Calculated properties

optB88-vdW//rev-vdW-DF2 predicts that the H-loss step CH3NCH* → CH3NC* + H* on the ScSi(010) slab (Sc/Si-terminated, bulk cell edges c < a < b) (remark: the same calculation in rev-vdW-DF2 missed its lab check) has an activation barrier relative to the adsorbed reactant of 0.78 eV.

scalar-relativistic r²SCAN gives an isolated pair of neutral F and Kr atoms (lowest electronic state found, the interaction energy over the bare nuclei's repulsion) (remark: not checked against measurements) an interatomic screening function at 1.6 Å separation of 0.00108, an interatomic screening function at 1.8 Å separation of 0.000387, an interatomic screening function at 2 Å separation of 5.48e-05, an interatomic screening function at 2.2 Å separation of -8.02e-05 and an interatomic screening function at 2.4 Å separation of -0.000117.

transition-state theory on optB88-vdW//r²SCAN+rVV10 gives tris(dimethylamino)(methyl)silane adsorbed on a-HfO2 with an OH site density of 6.7 sites/nm² (cell footprint 1.19 nm²) (remark: not checked against measurements; one patch of a glass that a learned potential made) an Arrhenius activation energy for molecular desorption (250 °C) of 1.24 eV, a log10 of the molecular desorption rate constant in s⁻¹ at 150 °C of 5.0, a log10 of the molecular desorption rate constant in s⁻¹ at 250 °C of 7.8, a log10 of the molecular desorption rate constant in s⁻¹ at 350 °C of 9.7 and a log10 of the molecular desorption rate constant in s⁻¹ at 450 °C of 11.1.

r2SCAN predicts that gallium and tantalum co-doped tetragonal-phase Hf0.5Zr0.5O2 (P42/nmc), at 12.5% and 12.5% of cation sites, respectively (stress-free, Hf12Zr12Ga4Ta4O64 SQS supercell, one configuration) (remark: not checked against measurements; the tetragonal cell is distorted, and is tetragonal only on average) has a short lattice constant of the pseudocubic cell of 5.031 Å, an intermediate pseudo-cubic cell parameter of 5.037 Å and a max(a_pc, b_pc, c_pc) of 5.305 Å.

r²SCAN+rVV10 gives the reaction Si2H6(g) → SiH3* + SiH3* (dissociative adsorption) at neighbouring atoms of two dimers in one row (bare Si and bare Si) on H-terminated Si(001)-(2×1) except at the reaction site (cell cross-section 2.36 nm² parallel to the surface) (remark: not checked against measurements) an adsorption energy of the reactant before it reacts (negative values mean binding) of -0.38 eV and a product energy referenced to the separated reactants of -2.74 eV.

PBEsol on HSE06 geometries gives interstitial nitrogen in 3C-silicon carbide (F-43m) (polytype: 3C, charge: 0, electron spin: 1/2, symmetry: ~C2v) a total carbon spin population of 0.79 electrons, a total nitrogen spin population of 0.07 electrons and a total silicon spin population of 0.14 electrons.

HSE06 on r²SCAN geometries predicts that an O atom (bonded to 1 Ga and 3 Zn; 3.62 Å from the defect) at interstitial H (charge +1; as a hydroxyl; nearest metals Ga at 2.4 Å, Ga at 2.4 Å, Zn at 2.4 Å, Ga at 2.7 Å and Zn at 2.8 Å) in amorphous In-Ga-Zn oxide (In:Ga:Zn = 1:2:1) (remark: such values missed their lab check; a learned potential made the glass) has a NQCC C_Q for ¹⁷O of -2.31 MHz.

r²SCAN+SOC + Boltzmann transport with a constant mean free path predicts that ReAl12 (Im-3) (r2SCAN structure) (remark: not checked against measurements) has a three-axis average of the transverse orbital MR at a field-mean free path product of 100 T nm of 2.3 %, a three-axis average of the transverse orbital MR at a field-mean free path product of 1000 T nm of 38 %, an orbital LMR at B × MFP = 100 T nm (mean of three axes) of 1.3 % and an orbital LMR at B × MFP = 1000 T nm (mean of three axes) of 27 %.